At the r2SCAN+rVV10 level, one N2 molecule in densified vitreous SiO₂ (solute at rest in its lowest-energy site in one amorphous cell, centred 2.89 Å from the nearest atom of the solute-free host, minimum solute–host separation r(N–O) = 2.78 Å) (remark: the glass is a bond-switching model) shows a q_Bader(molecule) of -0.01 e, a guest molecule bond length of 1.113 angstrom, a displacement of the most displaced atom of the amorphous host of 0.06 angstrom and a strain energy stored in the glass of 0.01 eV.